r2SCAN+rVV10 with HSE06 band edges predicts that a Nb-for-Zr substitution (NbZr) in Se₈Sn₂Zr₃ (C2/m, monoclinic) (site multiplicity 4, Wyckoff letter h, frac. coords 0 0.26 0.5) has a number of unpaired spins in charge state +1 of 0.00, a number of unpaired spins in charge state 0 of 1 and a number of unpaired spins in charge state -1 of 2.

r2SCAN with HSE06 band edges predicts that Si on the Ta site (SiTa) in O₂₆Si₄Sr₃Ta₆ (P6̄2m, hexagonal) (remark: further charges may be stable) has a number of unpaired spins in charge state 0 of 1 and a number of unpaired spins in charge state -1 of 0.00.

r2SCAN gives Ga₂MgO₈V₃(001) surface (C2/m, monoclinic) (terminated by a half-occupied layer of Mg over Ga) a calculated band gap at the surface of 0.42 eV.

HSE06 gives B on N's site next to C on N's site in h-BN (P63/mmc) (remark: B_N–C_N(+3) may not be converged; B_N(+1) may not be converged) a binding energy (Fermi level at the valence band maximum, > 0 is attractive) of 2.06 eV.